Simulation summary

Formula & System & Method & Remark & Adsorption energy (negative if bound) [eV] \\
\hline
hexafluoroacetylacetone (enol) adsorbed on a free monolayer of MoS2, with one top S in 16 missing & molecular adsorbate, areal density 0.72 nm⁻² & HSE06-D3//r²SCAN+rVV10 & not checked against measurements & -0.66 \\